DFT results

TiAg [Pmma], +2.4% biaxial strain in the (010) plane / EAM (force field) (remark: without LO-TO splitting) / ω_max(Γ): 218 cm⁻¹
cubic V₂MoRh [Fm3̄m] / DFT (PBEsol) / ΔH_f: -0.22 eV atom⁻¹